Calculated properties

The recoil ejection of Cu from the surface of bare Cu(100) (kick along the outward normal to the Cu atom, which has 8 Cu-Cu bonds to the surface and is outermost, 1.01 nm² cell at 0 K, one trajectory after a recoil of 5.133 eV) was studied in r2SCAN molecular dynamics (remark: may be off, as the trajectory didn't conserve energy well), where its kinetic energy of the Cu along the normal (at 139.58 fs) equals 0.71 eV and its kinetic energy of the Cu along the normal (at 175.45 fs) equals 0.53 eV.